Simulation summary

Crystal  Symmetry  System  Method  Remark  Result
epsilon-Fe3Ge  -  spins up-up-down-down  DFT-PBEsol  doubtful  electronic DOS in a window of about ±0.4 eV centered on the Fermi energy 1.107 states/eV per atom
Zn2LaBiO6  R-3, rhombohedral  +3.6% shear strain between [11-20] and [1-100]  DFT-HSE06  -  CBM effective mass 0.45 m0